With r2SCAN+rVV10, we obtain for monoclinic Ba7Sb4O [C2/m, #12] a bulk modulus of 25 GPa.
With DFT (r2SCAN), we obtain for rhombohedral Ti2FeNiSb2 [R3m, #160] a bulk modulus of 147 GPa.
With DFT (r2SCAN), we obtain for hexagonal Sc5MgGa3 [P63/mcm, #193] a bulk modulus of 75 GPa.
Calculations on tetragonal HfZrIn2 [P4/mmm, #123] with DFT (r2SCAN) yield a bulk modulus of 104 GPa.
Calculations on rhombohedral HgGa4Sb4Se [R3m, #160] with r2SCAN+rVV10 yield a bulk modulus of 55 GPa.
With DFT (r2SCAN), we obtain for pyrite-type CoTe2 a bulk modulus of 71 GPa.
With DFT (r2SCAN), we obtain for Y5CoRh4 [P4/mmm] a bulk modulus of 106 GPa.
Calculations on Pt6SnBi [P4/mmm] with DFT (r2SCAN) yield a bulk modulus of 196 GPa.
With DFT (r2SCAN), we obtain for tetragonal ScMnAu4 [P4/mmm, #123] a bulk modulus of 129 GPa.
Calculations on hexagonal La3Mg3Ir2Au [P-62m, #189] with DFT (r2SCAN) yield a bulk modulus of 77 GPa.
Calculations on monoclinic C12H8N4Nd2O14 [C2/c, #15] with r2SCAN+rVV10 yield a bulk modulus of 28 GPa.
With DFT (r2SCAN), we obtain for SrNb8O14 [Pbam] a bulk modulus of 190 GPa.
Calculations on monoclinic Y6SbSe5 [C2/m, #12] with r2SCAN+rVV10 yield a bulk modulus of 82 GPa.
Calculations on tetragonal ZrCuIn2 [P4/mmm, #123] with DFT (r2SCAN) yield a bulk modulus of 102 GPa.
With r2SCAN+rVV10, we obtain for hexagonal Ba3Sb2P [P-62m, #189] a bulk modulus of 34 GPa.
Calculations on triclinic Co3Cr4(PO4)6 [P-1, #2] with r2SCAN+U yield a bulk modulus of 145 GPa.
Calculations on perovskite FeTiO3 [Pnma] with r2SCAN+U yield a bulk modulus of 216 GPa. Experimentally, FeTiO3 (ilmenite, R-3) has a bulk modulus of 170 GPa (298 K).
With DFT (r2SCAN), we obtain for hexagonal BaPd3Au2 [P6/mmm, #191] a bulk modulus of 105 GPa.
With r2SCAN+rVV10, we obtain for monoclinic La6Bi2AsTe3 [C2/m, #12] a bulk modulus of 59 GPa.
Calculations on BiFe2InO6 [R3] with r2SCAN+U yield a bulk modulus of 157 GPa.
Calculations on rhombohedral Ca2Pd3Al [R-3m, #166] with DFT (r2SCAN) yield a bulk modulus of 93 GPa.
With DFT (r2SCAN), we obtain for orthorhombic ScRhPtAu [Pmmm, #47] a bulk modulus of 188 GPa.
With DFT (r2SCAN), we obtain for monoclinic Ca6Si2O [P21/c, #14] a bulk modulus of 36 GPa.
Calculations on BiInO3 [C2/c] with DFT (r2SCAN) yield a bulk modulus of 86 GPa.